The (10-11) surface plane of Be2CaP2 in P-3m1 (slab thickness = 8.7 Å) was studied in HSE06, where its mean nearest-neighbour (NN) spacing equals 2.299 Å, its z_max − z_min of the slab's atomic positions equals 6.437 Å and its minimum atomic pair distance r_min equals 2.066 Å. Within HSE06+SOC, IrBaCsH6 in F-43m is found to have a calculated largest eigenvalue gap in the neighborhood of the Fermi level of 3.765 eV and a calculated energy separation between the highest filled and lowest empty states of 3.765 eV. Within r²SCAN, Sc_Ta in AlRu4TaTi2 in R3m (1/4 substitution) is found to have an energy of substitution of 0.18 eV. In6P5As in Pmm2 was studied in r²SCAN, where its lattice parameter along the a axis equals 4.201 Å, its cell length b equals 12.61 Å and its c equals 5.934 Å. Ga2Al5SiP2Sb6 in Cm (middle pair) was studied in HSE06 (remark: doubtful: it includes the strain energy of another functional's geometry), where its E(pair) − E(isolated defects) equals -0.149 eV. The (100) surface plane of Sc5PSe4 in I4/m (slab thickness = 8.5 Å) was studied in HSE03, where its electronic DOS in a window of about ±0.2 eV centered on the Fermi energy equals 0.422 states/eV per atom. MoN in P3m1 was studied in LDA, where its electronic DOS in a window of about ±0.4 eV centered on the Fermi energy equals 0.552 states/eV per atom. Nb2Al3Pt3 in Pmmn was studied in PET-OMAD-S (machine-learned potential), where its arithmetic mean of the Voigt and Reuss shear moduli equals 81.51 GPa, its Young's modulus (Voigt–Reuss–Hill average) equals 212.0 GPa, its ν_VRH equals 0.300, its longitudinal wave velocity of the polycrystalline aggregate equals 5.003 km/s, its S-wave velocity of the polycrystalline material equals 2.672 km/s and its Debye temperature derived from elastic moduli equals 356.5 K. A neutral Cu vacancy (14-fold site) in MgTiCu4 in P4/mmm (24-atom cell) was studied in LAK, where its electronic DOS in a window of about ±0.4 eV centered on the Fermi energy equals 0.469 states/eV per atom, its spin polarisation in the vicinity of the Fermi level equals 11.54 % and its largest atomic spin magnetic moment equals 0.573 μ_B. The (10-10) surface plane of AlCu3Ti2 in P63/mmc (slab thickness = 8.5 Å) was studied in HSE06, where its electronic DOS in a window of about ±0.2 eV centered on the Fermi energy equals 0.435 states/eV per atom, its spin polarisation in the vicinity of the Fermi level equals 14.59 % and its largest atomic spin magnetic moment equals 1.431 μ_B. In_Si in NiNbSi in P4/nmm (1/8 substitution) was studied in N12 (remark: doubtful: it includes the strain energy of another functional's geometry), where its energy of substitution equals 3.29 eV. The (110) surface plane of Ni3Co2 in I4/mmm (slab thickness = 6.9 Å) was studied in HSEsol (remark: doubtful: the run may have ended in a false, metastable or unconverged electronic or spin state), where its magnetic moment per atom equals 1.30 Bohr magnetons per atom. Si_Zn[0] in Zn4SrSi3 in P4/mmm (32-atom host supercell, chemical potentials taken from the elemental phases) was studied in HSE06 (remark: doubtful: it includes the strain energy of another functional's geometry), where its energy of formation equals 0.97 eV. Al_i[0] in Al4Pt3IrCa2 in P-4m2 (supercell of 30 atoms) was studied in PBEsol, where its electronic DOS in a window of about ±0.4 eV centered on the Fermi energy equals 0.417 states/eV per atom. Ga_Mg[0] in Ga6ZrMg in P4/mmm (32-atom host supercell, chemical potentials taken from the elemental phases) was studied in PBEsol, where its energy of formation equals 0.61 eV. H_i[0] in TaTe2H in R3m (28-atom host supercell, chemical potentials taken from the elemental phases) was studied in LDA (remark: doubtful: it includes the strain energy of another functional's geometry), where its energy of formation equals 1.46 eV. Within r²SCAN, the (100) surface plane of Ni5Co4Fe4 in I4/m (slab thickness = 4.5 Å) is found to have an electronic DOS in a window of about ±0.2 eV centered on the Fermi energy of 0.656 states/eV per atom, a spin polarisation in the vicinity of the Fermi level of -57.03 % and a largest atomic spin magnetic moment of 3.339 μ_B. Co_Cu in HfCuScSe4 in Imma (1/4 substitution) was studied in SCAN+rVV10 (remark: doubtful: the moment doesn't fit the electron count, so bands are partly filled on this k-mesh), where its net magnetic moment of the simulation cell (spin only) equals 2.112 μ_B and its largest atomic spin magnetic moment equals 1.983 μ_B. Cl_S (6-fold site) in CrRaS2 in P4/nmm (1/16 substitution) was studied in HSE06, where its net magnetic moment of the simulation cell (spin only) equals 33 μ_B and its largest atomic spin magnetic moment equals 3.765 μ_B. WMo2TaS8 in Imm2 was studied in LDA, where its electronic DOS in a window of about ±0.4 eV centered on the Fermi energy equals 0.254 states/eV per atom. ZnNaAsO4 in I-4 was studied in r²SCAN, where its formation energy equals -1.70 eV atom⁻¹. ordered Mg0.5Zn0.5Se in Pmc21 was studied in WC, where its calculated direct gap E_g,dir equals 1.682 eV. Within PBEsol+D3, the (010) surface plane of CdAg2GeSeTe3 in Cm (slab thickness = 13.3 Å) is found to have a VBM depth below vacuum of 4.98 eV. V_P[0] (site 1 of 3) in In3P2As in Pmm2 (supercell of 24 atoms) was studied in r²SCAN (remark: doubtful: the moment doesn't fit the electron count, so bands are partly filled on this k-mesh), where its calculated energy separation between the highest filled and lowest empty states equals 0.000 eV.